Calculated properties

| Crystal | Space group | Functional | Cell length a [Å] | Cell parameter along the b axis [Å] | Unit-cell parameter c [Å] |
|---|---|---|---|---|---|
| monoclinic V2Pt2SSe7 | No. 6 | r2SCAN+D3(BJ) | 5.909 | 3.575 | 11.91 |